{"formula": "CsSnBiI4Br2", "sg": "Cc", "xc": "PBEsol", "remark": "doubtful: the cells may differ in a second way, such as a distortion that only some of them made, so their differences needn't come from the stated change", "ΔH_mix relative to CsSnBiBr6 (P-31c) and CsSnBiI6 (P-31c) [meV/atom]": -2.223}
{"formula": "Pd2Te", "case": "(001) thin film, with a thickness of about 12 Å", "xc": "HSE06", "mean density of states in a window of roughly ±0.2 eV centred on EF [states/eV per atom]": 0.455}
{"formula": "(100)-oriented TaNb8 surface", "sg": "I4/mmm", "case": "film thickness 19.6 Å", "xc": "LDA", "vacuum work function [eV]": 3.4}
{"formula": "KMnCl3 (potassium manganese chloride)", "sg": "P4/mbm", "xc": "BLYP", "remark": "not the ground state", "mean atomic volume [Å3/atom]": 26}
{"formula": "layered perovskite distrontium ruthenate", "case": "substitutional calcium impurity at the ruthenium site, 1/5 substitution", "xc": "r2SCAN", "a-axis length [Å]": 3.908, "c [Å]": 12.85, "⟨dNN⟩ (dopant site, 6-fold coordination) [Å]": 2.174, "per-atom volume change ΔV/V0 [%]": 3.403}
{"formula": "(100)-oriented MgZr2In surface", "sg": "I4/mmm", "case": "film thickness 4.4 Å", "xc": "HSE06", "vacuum work function [eV]": 3.5}
{"formula": "K2HN3C3O3", "sg": "Cmcm", "case": "neutral interstitial hydrogen, vs. pure elements, 24 atoms/cell", "xc": "HSE06", "formation energy [eV]": 2.0}
{"formula": "TiPdPb", "sg": "F-43m", "case": "substitutional gallium impurity at the lead site, 1/8 substitution", "xc": "PET-OMat-S (machine-learned potential)", "substitution energy [eV]": -0.5}
{"formula": "Y2Si2O7", "sg": "P21/m", "case": "Ta substituting for Y, 1 in 8", "xc": "optB88-vdW", "remark": "doubtful: it includes the strain energy of another functional's geometry", "substitution energy [eV]": 6.4}
{"formula": "SrAgIn", "sg": "P-62m", "case": "(10-10) surface, 20.2 Å film", "xc": "vdW-DF-cx", "remark": "doubtful: it includes the strain energy of another functional's geometry", "surface energy [J m-2]": 1.0}
{"formula": "Nb2MoReSe8", "sg": "Pmm2", "case": "substitutional indium impurity at the molybdenum site, 1/4 substitution", "xc": "r2SCAN+rVV10", "mean density of states in a window of roughly ±0.4 eV centred on EF [states/eV per atom]": 0.438}
{"formula": "PdNi5Te3Se5", "sg": "Cm", "xc": "PBEsol", "mean density of states in a window of roughly ±0.4 eV centred on EF [states/eV per atom]": 0.597, "ΔH_mix relative to PdNi5Se8 (F-43m) and PdNi5Te8 (F-43m) [meV/atom]": 10.11}
{"formula": "Cd5ZnSe5Te", "sg": "Pmm2", "case": "Sb substituting for Cd (site 5 of 5), 1 in 10", "xc": "r2SCAN", "a-axis length [Å]": 4.305, "unit cell dimension b [Å]": 4.359, "c [Å]": 18.78, "⟨dNN⟩ (dopant site, 4-fold coordination) [Å]": 2.880, "per-atom volume change ΔV/V0 [%]": 2.058}
{"formula": "Zn2Si2PSbAs2", "sg": "C2", "xc": "PBEsol", "mean atomic volume [Å3/atom]": 22}
{"formula": "CoTeI", "case": "neutral iodine monovacancy in a sheet, 36 atoms/cell", "xc": "r2SCAN", "total spin magnetic moment of the cell [μ_B]": 1, "maximum site-projected spin moment [μ_B]": 0.659}
{"formula": "Cu7Al6", "sg": "R-3m", "xc": "PBEsol", "B0 [GPa]": 129}